Cs2CdSn [P4_2/m, No. 84] by G0W0@r²SCAN -> G₀W₀ onset energy for fast impact ionization by hot electrons 2.3 eV, G0W0 quasiparticle lifetime of electrons 15 eV above the conduction band minimum 0.46 fs, calculated G₀W₀ QP energy gap taken as input to the ionization rates 1.16 eV
Bi2HfO4S [P2_1/c, No. 14] by G0W0@r²SCAN -> G₀W₀ onset energy for fast impact ionization by hot electrons 8.7 eV, calculated G₀W₀ QP energy gap taken as input to the ionization rates 2.13 eV, hole energy at the onset of rapid impact ionization from G₀W₀ 5.7 eV, G0W0 quasiparticle lifetime of electrons 15 eV above the conduction band minimum 0.87 fs
Mg4HfN4 [Cmcm, No. 63] by G0W0@r²SCAN -> G₀W₀ onset energy for fast impact ionization by hot electrons 8.2 eV, calculated G₀W₀ QP energy gap taken as input to the ionization rates 3.23 eV, hole energy at the onset of rapid impact ionization from G₀W₀ 12.5 eV, G0W0 quasiparticle lifetime of electrons 15 eV above the conduction band minimum 0.78 fs
CsKHgGe [Pbcm, No. 57] by G0W0@r²SCAN -> G₀W₀ onset energy for fast impact ionization by hot electrons 2.5 eV, calculated G₀W₀ QP energy gap taken as input to the ionization rates 0.80 eV, hole energy at the onset of rapid impact ionization from G₀W₀ 1.4 eV, G0W0 quasiparticle lifetime of electrons 15 eV above the conduction band minimum 0.45 fs
Li2GaGeO3N [P2_1, No. 4] by G0W0@r²SCAN -> G₀W₀ onset energy for fast impact ionization by hot electrons 12.5 eV, calculated G₀W₀ QP energy gap taken as input to the ionization rates 5.62 eV, hole energy at the onset of rapid impact ionization from G₀W₀ 11.9 eV, G0W0 quasiparticle lifetime of electrons 15 eV above the conduction band minimum 3.26 fs